First-principles data

Crystal; Space group; Functional; ΔH_f [eV/atom]
monoclinic HfSe2S; No. 11; r²SCAN+rVV10; -1.27
cubic Fr3(NH3)4F3; No. 220; DFT (r2SCAN); -1.02
Cs4Bi2O5; Cm; r²SCAN+rVV10; -1.50
rhombohedral Ti4Co3Pd; No. 166; DFT (r2SCAN); -0.38
Na3Au2Sn4; C2/m; DFT (r2SCAN); -0.34
orthorhombic Cu5Al3; No. 65; DFT (r2SCAN); -0.22
orthorhombic WMo2Fe; No. 65; DFT (r2SCAN); 0.09
tetragonal HfZrAu4; No. 123; DFT (r2SCAN); -0.62
triclinic KAuH2Cl8; No. 2; r²SCAN+rVV10; -0.80
orthorhombic Tl2CdBr4; No. 55; r²SCAN+rVV10; -0.99
Sr2CaAg3Bi4; P-4m2; r²SCAN+rVV10; -0.54
rhombohedral Rb3Y3PaSe8; No. 166; r²SCAN+rVV10; -1.96
monoclinic Rb6HCl2F3; No. 12; r²SCAN+rVV10; -2.23
tetragonal Cs2PdCl4; No. 123; r²SCAN+rVV10; -1.69
orthorhombic Pb3Y2Sn3S12; No. 26; DFT (r2SCAN); -1.02
cubic La2CoGa6; No. 225; DFT (r2SCAN); -0.55